Computed values

* NiPd4Cu (#164): r²SCAN crystal density 10.94 g/cm3, decomposition energy ΔE_d (compound minus competing phases) 11 meV per atom, cohesive energy 4.20 eV per atom, total DOS at the Fermi energy 0.55 per eV per atom
* RbB4CN3 (P-62m): r²SCAN crystal density 2.35 g/cm3, decomposition energy ΔE_d (compound minus competing phases) -4 meV per atom, cohesive energy 6.27 eV per atom
* WAl2 (#71): r²SCAN crystal density 8.73 g/cm3, cohesive energy 5.10 eV per atom, total DOS at the Fermi energy 0.693 per eV per atom
* Cs5Cu2In2ReSe10 (#15): r2SCAN+rVV10 crystal density 5.02 g/cm3, decomposition energy ΔE_d (compound minus competing phases) 64 meV per atom, cohesive energy 3.51 eV per atom
* ScPb (#141): r²SCAN crystal density 8.63 g/cm3, decomposition energy ΔE_d (compound minus competing phases) -2 meV per atom, cohesive energy 3.94 eV per atom, total DOS at the Fermi energy 0.32 per eV per atom
* scheelite lutetium orthovanadate: r²SCAN crystal density 7.06 g/cm3, decomposition energy ΔE_d (compound minus competing phases) 20 meV per atom, cohesive energy 6.59 eV per atom [experiment: LuVO4 (zircon type, I41/amd): density = 6.23 g/cm³]
* Fe2Si4O11 (#2): r2SCAN+U+rVV10 crystal density 2.86 g/cm3, decomposition energy ΔE_d (compound minus competing phases) 84 meV per atom
* Cs9AsTe3 (Pm-3m): r2SCAN+rVV10 crystal density 4.04 g/cm3, decomposition energy ΔE_d (compound minus competing phases) 14 meV per atom, cohesive energy 2.35 eV per atom
* Lu6WO12 (#148): r²SCAN crystal density 9.67 g/cm3, decomposition energy ΔE_d (compound minus competing phases) -9 meV per atom, cohesive energy 7.13 eV per atom
* Na2Y2Hg3 (#99): r2SCAN+rVV10 crystal density 7.40 g/cm3, decomposition energy ΔE_d (compound minus competing phases) 19 meV per atom, cohesive energy 2.29 eV per atom, total DOS at the Fermi energy 0.52 per eV per atom
* chalcopyrite ZnSiAs2 (I-42d): r²SCAN crystal density 4.71 g/cm3, decomposition energy ΔE_d (compound minus competing phases) -107 meV per atom, cohesive energy 3.24 eV per atom [experiment: density = 4.7 g/cm³ (chalcopyrite)]
* orthorhombic cadmium diphosphide: r²SCAN crystal density 4.13 g/cm3, decomposition energy ΔE_d (compound minus competing phases) -45 meV per atom, cohesive energy 2.82 eV per atom [experiment: density = 4.19 g/cm³ (α, single crystal, directly measured density)]
* zinc blende thallium phosphide: r²SCAN crystal density 7.07 g/cm3, cohesive energy 2.59 eV per atom, total DOS at the Fermi energy 0.006 per eV per atom
* AcSBr (#166): r2SCAN+rVV10 crystal density 5.94 g/cm3, decomposition energy ΔE_d (compound minus competing phases) 18 meV per atom, cohesive energy 5.27 eV per atom
* CsLa3Hf4Sb2Te2O24 (P-3): r²SCAN crystal density 6.39 g/cm3, decomposition energy ΔE_d (compound minus competing phases) 55 meV per atom, cohesive energy 5.92 eV per atom
* Hf5Si3N (#193): GGA-PBEsol crystal density 11.50 g/cm3, decomposition energy ΔE_d (compound minus competing phases) -21 meV per atom, total DOS at the Fermi energy 0.31 per eV per atom